First-principles data

Calculations on the (101) surface of Hf2Zn (I4/mmm) (ending in half a plane of Zn over Hf) with r²SCAN yield an E_surf of 2.1 J/m2. Calculations on the (20-1) facet of Sr2Mg(BO3)2 (#12) (top layer O (out of BO), then B (out of BO) and Sr) with r²SCAN yield an E_surf of 1.2 J/m2. With r²SCAN, we obtain for the (010) facet of beta-AgAlO2 (top layer O, then AgAl) an E_surf of 1.6 J/m2. With r²SCAN, we obtain for the (001) facet of SrRhPt (#74) (top layer half a plane of Rh, then Sr) an E_surf of 1.4 J/m2. Calculations on the (102) facet of Te2O5 (#4) (top layer TeO, then 3 O) with r²SCAN yield an E_surf of 0.8 J/m2. Calculations on the (001) surface of YRu2Si2 (I4/mmm) (ending in half a plane of Y over Si) with r²SCAN yield an E_surf of 1.6 J/m2. With r²SCAN, we obtain for the (100) facet of V4Si2C (#55) (top layer V, then V and Si) an E_surf of 3.1 J/m2. Calculations on the (0001) surface of NiAs-type PtBi (P63/mmc) (ending in half a plane of Bi over Pt) with r²SCAN yield an E_surf of 1.0 J/m2.